Calculated properties

Within r²SCAN, Cl at a vacancy trap on the C sublattice of trigonal tungsten carbide (W₂C) (P3̄1m) (lowest-energy C site) (remark: not checked against measurements; includes the vacancy's move to another kind of site) is found to have a log10 of the vacancy-to-host-atom ratio at which half of the chlorine is trapped at 100 °C of -14.1, a log10 of the vacancy-to-host-atom ratio at which half of the chlorine is trapped at 400 °C of -8.2 and a log10 of the vacancy-to-host-atom ratio at which half of the chlorine is trapped at 800 °C of -5.4. Within r2SCAN+rVV10 on rescaled r2SCAN geometries, Cl at a vacancy trap on the Ti sublattice of cubic titanium carbide (TiC) (Fm3̄m) (remark: not checked against measurements; the lowest interstitial has a host atom off its site, which may take a high barrier to reach; the lone vacancy reconstructs, with host C displaced off the lattice sites) is found to have a log10 of the vacancy-to-host-atom ratio at which half of the chlorine is trapped at 100 °C of -58.2, a log10 of the vacancy-to-host-atom ratio at which half of the chlorine is trapped at 400 °C of -31.8 and a log10 of the vacancy-to-host-atom ratio at which half of the chlorine is trapped at 800 °C of -19.5. Cl trapped at a vacancy of Ti in Ti2AlN (P63/mmc) was studied in r²SCAN (remark: not checked against measurements), where its log10 of the vacancy-to-host-atom ratio at which half of the chlorine is trapped at 100 °C equals -35.8, its log10 of the vacancy-to-host-atom ratio at which half of the chlorine is trapped at 400 °C equals -20.4 and its log10 of the vacancy-to-host-atom ratio at which half of the chlorine is trapped at 800 °C equals -13.3.